Computed values

* reaction Ir(hfac)(CO)2(g) + 3 O3(g) + 9/2 H2(g) → Ir(s) + CF3CHO(g) + CO2(g) + 3 CO(g) + 3 O2(g) + CH4(g) + H2O(g) + 3 HF(g), hfac: hexafluoroacetylacetonate: CCSD(T) with measured sublimation enthalpies ΔH_rxn(298 K) -12.41 eV
* reaction of gaseous MoI4 with 12 SiH2Cl2(g) to give solid MoSi2, 8 SiHCl3(g), 2 SiI2(g) and 8 H2(g): ωB97M(2) with measured sublimation enthalpies and rev-vdW-DF2's formation energy of the solid (remark: the same calculation in ωB97M-V missed its lab check) ΔH_rxn(298 K) -1.44 eV
* reaction 3/2 [Cu(Me-amd)]2(g) + 4 Al(CH3)3(g) → Cu3Al(s) + 3 Al(Me-amd)(CH3)2(g) + 6 CH3(g), Me-amd: N,N'-dimethylacetamidinate: ωB97M(2) with measured sublimation enthalpies and rev-vdW-DF2's formation energy of the solid (remark: the same calculation in ωB97M-V missed its lab check) ΔH_rxn(298 K) 4.73 eV
* the reaction Cu(P(CH3)3)Cp(g) + 17/2 H2O2(g) → Cu(s) + P(CH3)3(g) + CO2(g) + 4 CO(g) + 11 H2O(g): ωB97M(2) with measured sublimation enthalpies (remark: the same calculation in ωB97M-V missed its lab check) ΔH_rxn(298 K) -25.42 eV
* reaction WH2Cp2(g) + 10 H2O(g) → W(s) + 10 CO(g) + 16 H2(g): CCSD(T) with measured sublimation enthalpies ΔH_rxn(298 K) 10.73 eV
* reaction 2 Ni(PF3)4(g) + 3 Al(CH3)3(g) → Ni2Al3(s) + 8 PF3(g) + 9/2 C2H6(g): CCSD(T) with measured sublimation enthalpies and rev-vdW-DF2's formation energy of the solid ΔH_rxn(298 K) -1.62 eV
* the reaction Ni(CH2CHCH2)Cp(g) + 5 AlH3(N(CH3)3)(g) → NiAl3(s) + AlH2(CH2CHCH2)(g) + AlCp(g) + 5 N(CH3)3(g) + 13/2 H2(g): CCSD(T) with measured sublimation enthalpies and rev-vdW-DF2's formation energy of the solid ΔH_rxn(298 K) 0.45 eV
* reaction NiCp(NO)(g) + 5 H2O2(g) → Ni(s) + 5 CO2(g) + 15/2 H2(g) + NO(g): ωB97M(2) with measured sublimation enthalpies (remark: the same calculation in ωB97M-V missed its lab check) ΔH_rxn(298 K) -13.59 eV
* reaction Sc(acac)3(g) + 11/2 Si2Cl6(g) + 1/2 H2(g) → ScSi(s) + 10 SiCl2(g) + 9/2 C2H2(g) + 6 CO(g) + 13 HCl(g), acac: acetylacetonate: ωB97M(2) with measured sublimation enthalpies and rev-vdW-DF2's formation energy of the solid (remark: the same calculation in ωB97M-V missed its lab check) ΔH_rxn(298 K) 45.45 eV
* reaction Ni(CH2CHCH2)Cp(g) + 3 SiH4(g) → NiSi2(s) + CpH(g) + SiH3CH2CHCH2(g) + 4 H2(g): ωB97M-V with measured sublimation enthalpies and rev-vdW-DF2's formation energy of the solid (remark: this method missed its lab check) ΔH_rxn(298 K) -2.77 eV
* the reaction RhF6(g) + 3/2 CH3OH(g) → Rh(s) + 3/2 CO(g) + 6 HF(g): CCSD(T) with measured sublimation enthalpies ΔH_rxn(298 K) -9.31 eV
* the reaction 5 Ti(N(CH3)2)4(g) + 3 SiH3CH3(g) → Ti5Si3(s) + 20 CH3NCH2(g) + 13 H2(g) + 3 CH4(g): CCSD(T) with measured sublimation enthalpies and rev-vdW-DF2's formation energy of the solid ΔH_rxn(298 K) 22.21 eV
* 5 Ti(C6H6)2 + 2 Si2Cl6 + 6 H2 → Ti5Si4 + 10 C6H6 + 12 HCl (Ti5Si4 solid, all other species gaseous): ωB97M-V with measured sublimation enthalpies and rev-vdW-DF2's formation energy of the solid (remark: this method missed its lab check) ΔH_rxn(298 K) -2.58 eV
* the reaction Mo((CH3)3CN)2(N(CH3)2)2(g) + 12 HCOOH(g) → Mo(s) + 2 CH3C(CH2)CH3(g) + 8 CO2(g) + 8 CO(g) + 13 H2(g) + 4 NH3(g): ωB97M(2) with measured sublimation enthalpies (remark: the same calculation in ωB97M-V missed its lab check) ΔH_rxn(298 K) 4.40 eV
* reaction 1/3 Al(CH3)3(g) + CoCl2(g) → Co(s) + 1/3 AlCl3(g) + CH3Cl(g): ωB97M(2) with measured sublimation enthalpies (remark: the same calculation in ωB97M-V missed its lab check) ΔH_rxn(298 K) -1.57 eV
* the reaction 5 MoCl5(g) + 34/3 SiH3CH3(g) → Mo5Si3(s) + 25/3 SiCl3CH3(g) + 31/2 H2(g) + 3 CH4(g): CCSD(T) with measured sublimation enthalpies and rev-vdW-DF2's formation energy of the solid ΔH_rxn(298 K) -31.36 eV